Calculated properties

r2SCAN+rVV10 gives monoclinic platinum diselenide in P2_1/c, No. 14 an average of the 3 shortest interatomic distances from the Se site of 2.434 Å. r2SCAN+rVV10 predicts that Nb2SnSe6 in C2/m has an average of the 3 shortest interatomic distances from the Se site of 2.644 Å. rVV10 predicts that FeV2TeSe5 in Cm has an average of the 3 shortest interatomic distances from the Se site of 2.536 Å. DFT (PBEsol) predicts that monoclinic calcium selenite in P2_1/c, No. 14 has an average of the 3 shortest interatomic distances from the Se site of 1.723 Å.